DFT results

| compound | system | functional | remark | result |
|---|---|---|---|---|
| gaseous GeMe2(tBu) | name: (tert-butyl)dimethylgermanium | ωB97M-V without VV10//ωB97X-D3(BJ) | not checked against measurements | mean static electronic polarizability 16.7 Å³ |
| trivalent silicon center bonded to one Si and two O atoms near the interface in SiO$_2$-covered Si$_{0.75}$Ge$_{0.25}$(110) strained to match Si | 1.4 Å into the amorphous SiO2 from interface 1, total charge 0, reaction: Si• + H2 → Si-H + H | HSE06 | one path at one site in one model; the released atom ends up bonded, not free; this method missed its lab check | energy of the initial state relative to the neutral dangling bond alone and H2 in the gas 0.16 eV; energy of the transition state relative to the neutral dangling bond alone and H2 in the gas 1.02 eV; energy of the final state relative to the neutral dangling bond alone and H2 in the gas 0.14 eV; reaction energy from separated reactants to separated products 0.73 eV |